Simulation summary

formula; system; method; remark; quadrupole coupling C_Q of ¹¹⁵In [MHz]
amorphous In-Ga oxide (In:Ga = 1:1); "In atom (bonded to 5 O; 3.51 Å from the defect) at an O vacancy holding one H (charge -1; as H on metal; the missing O was bonded to 2 In and 2 Ga; nearest metals Ga at 1.9 Å, In at 2.1 Å, In at 2.2 Å, Ga at 2.3 Å and Ga at 3.6 Å)"; HSE06 on r2SCAN geometries; "such values missed their lab check, which had only other elements; a learned potential made the glass; metals trap two of the electrons, and in HSE06 such forms are almost never as stable as charge +1"; 321